HSE06 + SOC predicts that the GaAs–In0.4375Ga0.5625As0.5625P0.4375 heterointerface, pseudomorphic on GaAs(001) has an electron barrier from the first layer into the second of -0.114 eV, a hole barrier from the first layer into the second of 0.092 eV, a calculated first layer's gap of 1.304 eV and a calculated second layer's gap of 1.282 eV.
r2SCAN with hybrid band edges predicts that the interface between a-Al2Ba2O5 and 4H-SiC (remark: a learned potential made the glass) has a hole barrier of 1.642 eV.
r2SCAN with HSE06 band edges predicts that GaN(0001) with a HfRu overlayer (remark: this method failed its lab check) has an electron barrier of 0.69 eV and a hole barrier of 2.47 eV.
HSE06 gives Te in place of Si at the interface of CoSi2(001) on Si(001), sevenfold (1.69×10¹⁴ per cm²) (remark: a lone dopant may differ; an idealized interface; the same calculation in r2SCAN failed its lab check) a shift of the electron barrier (doped less clean) of -0.08 eV.